DFT results

Within DFT (r2SCAN), a neutral Fe vacancy in WFePt2 (space group P4/mmm) (Fe-rich) is found to have a defect formation enthalpy ΔH_f of 1.65 eV.
Within DFT (r2SCAN), the (001) facet of Ruddlesden-Popper barium orthostannate is found to have an E_vac − E_VBM of 3.84 eV.
Within DFT (r2SCAN), Ca1 Hf2 N5 Ti2 (space group C2/m) is found to have a cell volume per atom of 11.2 Å³/atom.
sodium digermanate (Na2Ge2O5) (space group P2_1/c) was studied in derived from HSE06, and from the study of self-trapping (r2SCAN, with the carrier's self-interaction removed), with any spin-orbit correction, where its calculated energy gap, corrected for any spin-orbit coupling, minus the depth of the self-trapped hole (STH) state measured from the VBM equals 2.63 eV.
Al6 Ca1 La3 O18 Th2 (space group P321) was studied in r2SCAN+U, where its cell volume per atom equals 10.8 Å³/atom.
Cu2 Ge3 La2 (space group Cmcm) was studied in DFT (r2SCAN), where its total magnetic moment per atom equals 0.00 μB per atom.
Within DFT (r2SCAN), Pb1 S4 Sr3 (space group R-3m) is found to have a total magnetic moment per atom of 0.00 μB per atom.
Within DFT (r2SCAN), Sb1 Ta7 (space group Im-3m) is found to have a total magnetic moment per atom of 0.00 μB per atom.
Within DFT (r2SCAN), trititanium pentoxide (Ti3O5) (space group C2/m) is found to have a G of 82 GPa and a Young's modulus E of 215 GPa.
Within DFT (r2SCAN), the (11-23) facet of cadmium metagermanate ilmenite (space group R-3) is found to have a specific surface energy of 0.94 J m⁻².
Within DFT (r2SCAN), Sb1 Te2 Zn3 (space group Cmc2_1) is found to have a cell volume per atom of 28.3 Å³/atom.
Within r2SCAN+rVV10, C4 K4 Ni1 Pt1 (space group P-3m1) is found to have a G of 19 GPa and a Young's modulus E of 50 GPa.
The (001) facet of Ba3 Hf5 O13 (space group Pmma) was studied in DFT (r2SCAN), where its specific surface energy equals 1.03 J m⁻².
The (100) facet of Ag5 Cu2 I8 (space group P-42m) (slab: large) was studied in RPBE (remark: relaxed again to a volume 12% larger than its try's), where its CO adsorption energy using the revised PBE functional of Hammer, Hansen and Nørskov equals -0.58 eV.
Al8 Cr1 O48 W11 (space group P2) was studied in DFT (r2SCAN), where its E_form equals -2.56 eV/atom.
Within DFT (r2SCAN), F6 Pd1 Sn1 (space group R-3) is found to have a total magnetic moment per atom of 0.00 μB per atom.